{"formula": "one C atom filling a monovacancy 2.5 Å beneath the Mo(111) surface", "case": "structural relaxation displaces carbon from the site", "xc": "r2SCAN+rVV10 on rescaled rev-vdW-DF2 geometries", "remark": "the same calculation in rev-vdW-DF2 missed its lab check on pure metals; metastable, as a structure with a displaced host atom lies over 1 eV lower", "substitution energy of C for Mo (C referenced to gas-phase CH₄ minus 2 H₂, Mo to solid Mo) [eV]": 3.90, "energy change on moving the impurity to this site from an equivalent site 5.2 Å below the surface [eV]": -0.40}